compound & method & remark & result \\
\hline
two-layer NiGa$_{2}$S$_{4}$ slab & r²SCAN+rVV10 & this method failed a lab check: work of separation & separation work 0.264 J m⁻² \\
film of bcc Na(110) on chalcopyrite CuInTe$_{2}$(110) & r²SCAN+rVV10 with HSE06 band edges & this method failed a lab check: a barrier's change between two metals on one substrate & n-type Schottky barrier -0.0637 eV; p-type Schottky barrier 0.895 eV \\
monoclinic ZnWO$_{4}$(110) on a cubic Cs$_{2}$SnCl$_{6}$(110) substrate & r²SCAN+rVV10 & - & interface separation energy 0.332 J m⁻²; minimum atom–atom distance between film and substrate 2.42 angstrom; interface dipole potential 0.891 eV \\
rhombohedral YOF(0001) on a rhombohedral SbI$_{3}$(0001) substrate & r²SCAN+rVV10 with HSE06 band edges & - & valence band lineup (YOF measured from SbI$_{3}$) -1.37 eV; conduction band lineup (YOF measured from SbI$_{3}$) 3.10 eV \\
Pnma K2SO4(100) on Fd-3m Si(110), fit 3 & r²SCAN+rVV10 with HSE06 band edges & - & valence band lineup (K$_{2}$SO$_{4}$ measured from Si) -1.34 eV; conduction band lineup (K$_{2}$SO$_{4}$ measured from Si) 5.13 eV \\
tetragonal YSi$_{2}$(001) on an antifluorite Ir$_{2}$P(110) substrate, lattice match 4 & r²SCAN+rVV10 & - & interface separation energy 3.60 J m⁻²; minimum atom–atom distance between film and substrate 2.33 angstrom; contact potential difference V$_{CPD}$ -0.545 eV \\
GaAs0.1875Sb0.8125/InP on In0.9375Ga0.0625P(110) & HSE06+SOC & - & conduction band lineup (InP measured from GaAs$_{0.1875}$Sb$_{0.8125}$) -0.315 eV; valence band lineup (GaAs$_{0.1875}$Sb$_{0.8125}$ measured from InP) 1.14 eV; calculated E$_{g}$(GaAs$_{0.1875}$Sb$_{0.8125}$) 0.575 eV; calculated E$_{g}$(InP) 1.40 eV \\
film of L12 NbIr$_{3}$(110) on monoclinic Cu$_{2}$GeSe$_{3}$(010) & r²SCAN+rVV10 with HSE06 band edges & this method failed a lab check: a barrier's change between two metals on one substrate & n-type Schottky barrier -0.0225 eV; p-type Schottky barrier 0.506 eV \\